tetragonal CrB (I41/amd), +4.5% shear strain between [110] and [001]
functional: DFT-r2SCAN
mean distance to the nearest neighbour: 1.942 Å
shortest distance from B to its first shell of neighbours: 1.756 Å
longest distance from B to its first shell of neighbours: 1.790 Å

Mo2S3Se, nanosheet, biaxial strain ε_∥ = +1%
functional: DFT-PBEsol
mean distance to the nearest neighbour: 2.416 Å
height between the outermost atoms: 3.250 Å
shortest distance from Mo to its first shell of neighbours: 2.390 Å
longest distance from Mo to its first shell of neighbours: 2.523 Å

La2Ti2O7 (Fd-3m), on the lattice of La2Hf2O7
functional: DFT-r2SCAN
mean distance to the nearest neighbour: 2.123 Å
mean distance from the Ti site to its 6 nearest neighbours: 2.046 Å

CrMoO6 (No. 90), at the lattice parameters of WMoO6
functional: DFT (LDA)
remark: doubtful
mean distance to the nearest neighbour: 1.748 Å
mean distance from the Cr site to its 5 nearest neighbours: 1.785 Å

PbRe2O6 (No. 166), +2.4% [0001] uniaxial strain, lateral dimensions fixed
functional: DFT-PBE
mean distance to the nearest neighbour: 2.006 Å
shortest distance from Re to its first shell of neighbours: 1.885 Å
longest distance from Re to its first shell of neighbours: 2.073 Å

ZnHgI4 (No. 115), (001) biaxial strain, ε_∥ = +2.4%, ε_⊥ = 0
functional: PBE+D3(BJ)
mean distance to the nearest neighbour: 2.755 Å
shortest distance from Zn to its first shell of neighbours: 2.671 Å
longest distance from Zn to its first shell of neighbours: 2.671 Å

rutile TiO2 (No. 136), (110) biaxial strain, ε_∥ = +3%, ε_⊥ = 0
functional: DFT (LDA)
mean distance to the nearest neighbour: 1.966 Å
shortest distance from O to its first shell of neighbours: 1.955 Å
longest distance from O to its first shell of neighbours: 2.031 Å

MgZnCl4 (P2/m), on the lattice of CdZnCl4
functional: PBE+D3(BJ)
mean distance to the nearest neighbour: 2.514 Å
mean distance from the Mg site to its 6 nearest neighbours: 2.535 Å

Nb2CN (Imma), +1% uniaxial strain along [100], other dimensions held
functional: DFT-PBE
mean distance to the nearest neighbour: 2.198 Å
shortest distance from C to its first shell of neighbours: 2.170 Å
longest distance from C to its first shell of neighbours: 2.238 Å

VMoS3Se, sheet
functional: DFT-PBEsol
mean distance to the nearest neighbour: 2.361 Å
height between the outermost atoms: 3.189 Å
lattice constant a: 3.172 Å
lattice constant b: 5.503 Å
mean distance from the V site to its 6 nearest neighbours: 2.376 Å

MgZnO2 (No. 156), (0001) biaxial strain, ε_∥ = +3%, ε_⊥ = 0
functional: DFT-PBEsol
mean distance to the nearest neighbour: 2.004 Å
shortest distance from Zn to its first shell of neighbours: 1.998 Å
longest distance from Zn to its first shell of neighbours: 2.024 Å

HfZr3N4 (No. 65), applied [100]–[001] shear of +1.12%
functional: DFT-r2SCAN
mean distance to the nearest neighbour: 2.255 Å
shortest distance from Zr to its first shell of neighbours: 2.272 Å
longest distance from Zr to its first shell of neighbours: 2.341 Å

MoMnP2 (No. 164), at the lattice parameters of CrMnP2
functional: DFT-PBE
mean distance to the nearest neighbour: 2.282 Å
mean distance from the Mo site to its 6 nearest neighbours: 2.410 Å

Ba2CuTlO5 (P4/mmm), +3% biaxial strain in the (001) plane, other dimensions held
functional: DFT-PBE
mean distance to the nearest neighbour: 2.271 Å
shortest distance from Ba to its first shell of neighbours: 2.758 Å
longest distance from Ba to its first shell of neighbours: 2.913 Å

TiSTe (No. 156), at the lattice parameters of WSTe
functional: PBE+D3(BJ)
mean distance to the nearest neighbour: 2.550 Å
mean distance from the Ti site to its 6 nearest neighbours: 2.587 Å

TiTaRu2 (Fm-3m), on the lattice of TiTaMo2
functional: DFT-PBE
mean distance to the nearest neighbour: 2.772 Å
mean distance from the Ru site to its 8 nearest neighbours: 2.772 Å